Simulation summary

Be12Ni (space group I4/mmm)
functional: DFT (PBE)
remark: doubtful: the average over energy may be far from the value at the Fermi level itself, and can even change the other way
electronic density of states near the Fermi level (within about 0.4 eV): 0.180 states/eV per atom

Au3Ag4In5 (space group P3m1), ε_biax = +1% in the (0001) plane
functional: DFT-LDA
electronic density of states near the Fermi level (within about 0.4 eV): 0.351 states/eV per atom